Simulation summary

compound & space group & case & theory & result \\
\hline
ZnBe$_2$Te$_3$ & #36 & - & HSE06 & HSE06 minimum same-k energy spacing from the lowest conduction band to the next near the conduction band minimum (up to 5 eV) 0.22 eV \\
InAsSe$_3$ & #12 & carriers: electrons & HSE06 & HSE06 minimum same-k energy spacing from the lowest conduction band to the next near the conduction band minimum (up to 5 eV) 0.26 eV; limited electron density-of-states effective mass (HSE06) 0.36 m_e \\
HgGa2Si4Se2 & P63/mmc & carriers: electrons & HSE06 & HSE06 minimum same-k energy spacing from the lowest conduction band to the next near the conduction band minimum (up to 5 eV) 0.00 eV; limited electron density-of-states effective mass (HSE06) 1.30 m_e \\